formula  symmetry  case  theory  remark  result
B7P2As3Sb2  R3m  C substituting for B (next to 1 As and 3 P), 1 in 28  HSE  doubtful: it includes the strain energy of another functional's geometry  ΔE_sub 3.31 eV
AsSe2  C2/m  -  r²SCAN+D3(BJ)  -  mean nearest-neighbour (NN) distance of arsenic for a coordination number of 5 2.659 Å
stannite Cu2CdSnS4  I-42m  Ag_Cu, 1 in 8  HSE  -  computed E_gap (HOMO-LUMO) 1.123 eV
Sr3Cu4As4  P-3m1  neutral V_As (3-fold site), 33-atom cell  HSE  -  D(E) averaged from about 0.4 eV below to about 0.4 eV above E_F 0.313 states/eV per atom
Ti4Ta2C5  C2/m  -  PET-OMAD-S (machine-learned potential)  -  formation enthalpy -0.94 eV/atom
Al5BN3As3  P3m1  C_N (site 1 of 3), 1 in 12  HSE  doubtful: it includes the strain energy of another functional's geometry  ΔE_sub 1.14 eV
AgCrSnSe4  Imma  -  PBEsol+DMFT  -  computed band-gap energy 0.38 eV
(110)-oriented RhBi4 surface  P4/nbm  13.3 Å film  HSE12s  doubtful  D(E) averaged from about 0.2 eV below to about 0.2 eV above E_F 0.408 states/eV per atom
Hg2Zn5Te7  Cm  Al_Zn (site 3 of 5), 10% Al  LDA  -  computed largest gap near E_F 0.287 eV; computed E_gap (HOMO-LUMO) 0.000 eV
(010)-oriented Y5S6 surface  C2/m  5.8 Å film  LDA  -  computed band-gap energy 0.00 eV
In7GaSe5S3  -  Ge_In (site 1 of 7) in a sheet, 1 in 14  GGA-PBEsol  -  ΔE_sub 1.37 eV
Cs2KMoBr6  Fm-3m  -  r²SCAN  -  formation enthalpy -1.68 eV/atom
Al6P2As3Sb  Pmm2  -  r²SCAN  -  density ρ 3.430 g/cm^3; mean nearest-neighbour (NN) spacing 2.427 Å; lattice parameter along the a axis 4.023 Å; lattice parameter b 12.10 Å; c 5.671 Å; mean nearest-neighbour (NN) distance of aluminum for a coordination number of 4 2.466 Å
SrHOI  P63mc  (11-20) surface, 8.4 Å film  r²SCAN+D4  -  specific surface energy 0.38 J/m2
(11-20)-oriented Y2SnC surface  R-3m  3.6 Å film  SOGGA  doubtful: it includes the strain energy of another functional's geometry  specific surface energy 1.18 J/m2
MgLaCu2Ga2  C2/m  neutral He_i, 24-atom cell, from the pure elements  GGA-PBEsol  doubtful: it relaxed to a cell whose proportions differ from the given one's by over 8%  defect formation energy 1.12 eV